DFT results

molybdenum monophosphide (space group P-6m2, #187), unsupported 1.13-nm-thick nanosheet with (11-20) faces, made, 7 atomic planes, ordered array of 5.6 Cl adatoms per nm² on the upper surface / PBEsol on rescaled r2SCAN geometries (remark: not checked against measurements; the adsorbed atoms are so close that they probably repel and overlap) / energy of adsorption per chlorine atom from 1/2 Cl2, negative when bound, neglecting zero-point vibrations: -2.70 eV
nickel monosilicide (space group Pnma, #62), unsupported 1.11-nm-thick nanosheet with (001) faces, made, 16 atomic planes, both surfaces ending in Si 0.59 Å above the adjacent Ni plane as cut, ordered Cl overlayer adsorbed on the upper surface at a coverage of 5.9 atoms nm⁻² / RPBE on rescaled r2SCAN geometries (remark: not checked against measurements) / energy of adsorption per chlorine atom from 1/2 Cl2, negative when bound, neglecting zero-point vibrations: -2.06 eV